Within DFT (PBEsol), Ba2CaO9Sn3 (P-3m1, No. 164) is found to have a V/N of 13.7 Å³ per atom.